Simulation summary

formula & symmetry & system & method & remark & result \\
\hline
beta-zinc molybdenum oxide(110) surface & - & 3.6 Å film & r2SCAN & - & surface energy γ 0.65 J m⁻² \\
LaY5Bi6 & C2/m & - & PBEsol & - & lowest ω$_{opt}$(Γ) (< 0 if imaginary) 51.86 1/cm \\
Fe$_{3}$Te$_{8}$ (iron telluride) & R$\bar{3}$, No. 148 & Ni substitutional on Fe, 1 in 9 & r2SCAN+rVV10 & doubtful & near-E$_{F}$ spin polarization 12.62 % \\
LiK2BP2 & C2/m & - & SOGGA & - & m$_{e}$* 0.71 m0 \\
Sc2Rh5ZnB2 & P4/mbm, No. 127 & Se_B defect, substituted fraction x = 1/8 & SOGGA11 & - & electronic DOS in a window of about ±0.4 eV centered on the Fermi energy 0.351 states/eV per atom \\
intermetallic Ba$_{2}$AuGa$_{3}$Al$_{4}$ & P$\bar{4}$m2, No. 115 & - & r2SCAN & - & electronic DOS in a window of about ±0.4 eV centered on the Fermi energy 0.339 states/eV per atom \\
ordered LaSe$_{0.75}$S$_{1.25}$ & P1, No. 1 & - & GAM & - & volume 25.7 Å3/atom \\
Sc3Ni2Ga & P4/mmm & (101) surface, 12.0 Å film & PBEsol & - & electron work function 3.71 eV \\
FrRbCu$_{2}$Te$_{2}$ (francium rubidium copper telluride) & Cm, No. 8 & (010) surface plane, 4.3 Å film & r2SCAN & - & valence band maximum below the vacuum level 4.14 eV \\
TiCoSi$_{4}$ (titanium cobalt silicide) & R$\bar{3}$m, No. 166 & (11$\bar{2}$0) surface plane, 9.0 Å film & r2SCAN & - & surface energy γ 1.83 J m⁻² \\
Ti3CN2 & P4/nmm & (100) surface, 7.5 Å film & PBEsol & - & surface energy γ 3.33 J m⁻² \\
SrBiAs & C2/c & Eu substituting for Sr, 1 in 10 & HSE06 & - & electronic DOS in a window of about ±0.4 eV centered on the Fermi energy 0.267 states/eV per atom; near-E$_{F}$ spin polarization 0.78 %; total spin moment m$_{s}$ of the cell 6.97 Bohr magnetons; largest on-site spin moment 6.979 Bohr magnetons \\